Simulation summary

## Cr₂In₂MnS₆ in No. 12
r2SCAN results
volume: 20 Å³ per atom